Calculated properties

## Si₅C₃Ge₂(100) surface [C2, No. 5], 11.4 Å film
RPBE results
remark: doubtful: it includes the strain energy of another functional's geometry
surface energy per unit area: 1.4 J m-2

## MnHgO₃ [Pm3̄m, No. 221]
GGA-PBE results
total magnetic moment per atom: 0.6 Bohr magnetons per atom

## AlCu(112̄0) surface [R3̄m, No. 166], 4.1 Å film
GGA-PBEsol results
calculated energy gap: 0.0 eV
lab value: bulk AlCu (C2/m): band gap 0 eV (metallic, no gap)

## Cd2TeSe [P-4m2]
GGA-PBE results
bulk modulus B: 40 GPa

## GaIn₂Se₃ [Cm, No. 8], sheet, 1 layer
HSE06@PBE results
calculated minimum direct band gap: 2.397 eV

## ordered Ge₀.₅Si₂.₅N₄ [Pm, No. 6], C substitutional on N (site 6 of 8), 1 in 16
r²SCAN results
remark: doubtful: it includes the strain energy of another functional's geometry
substitutional energy: 3.6 eV

## Ga₃As₂N [Cmc2₁, No. 36]
GGA-PBEsol results
ΔE_mix vs. P63mc GaN and P63mc GaAs: 109.3 meV per atom

## PtSiS [P2₁3, No. 198], neutral Si vacancy, 24-atom cell
r2SCANh results
remark: doubtful
calculated maximum bandgap in the neighbourhood of the Fermi energy: 0.902 eV